Formula; Theory; Work of separation [J m⁻²]; Shortest nearest-neighbor distance across the interface [angstrom]
P-3m1 CaZn2As2(0001) on P63mc InN(0001)A; r²SCAN+rVV10; 2.02; 2.02